Computed values

the gas-phase reaction Li(NEtMe) → LiH + MeN=CHMe by ωB97M-V//PBE0-D3(BJ) in PySCF (remark: not checked against measurements; the saddle lies below the separated products) -> enthalpy of activation, ΔH‡, at T = 298 K for one step 80.4 kJ/mol
pristine TiN(100) against an amorphous Al2O3 surface carrying 7.2 OH groups per nm², initial uptake of dicarbonyl(methylcyclopentadienyl)(nitrosyl)molybdenum after the inhibitor bis(dimethylamino)dimethylsilane (100 Pa; a layer with a one-molecule gap in each cell wherever it stays), precursor supplied at 10 Pa by transition-state theory on r2SCAN+rVV10 (no better than guessing on published processes) (remark: this method missed its lab check on sticking probabilities; first steps on ideal surfaces, not a film's selectivity; one patch of a glass that a learned potential made; the slab has a lower form; this approach missed its lab check on selectivity; uptake on TiN(100) may be too high) -> log₁₀(r(TiN(100))/r(Al2O3)), T = 150 °C 10.3